Simulation summary

Q: What does B3LYP-D4/C-PCM give for the TiO2 model cluster TiF3-OTi(OH)3 at the first transition state of its titanium–oxygen bond cleavage by H3PO4 in aqueous medium (3 further explicit waters, etchant at 1 mol/L, a path on which the metal first binds the new group; at this point: Ti-O forms and H transfer)?
A: The Ti(central)–O(leaving) bond length is 1.819 angstrom, the magnitude of the imaginary vibrational frequency is 48 cm-1, the r(Ti–O, forming) is 3.173 angstrom and the angle θ between the incipient bond and the bond to the leaving group (LG) is 68 °.